rhombohedral CaPd2Sb [R-3m, no. 166] / r²SCAN / formation energy per atom: -0.78 eV/atom
tetragonal Hf2RhCu [P4/mmm, no. 123] / HISS / D(E) averaged from about 0.2 eV below to about 0.2 eV above E_F: 0.691 states/eV per atom / Fermi velocity averaged over the Fermi surface: 4.174 10⁵ m/s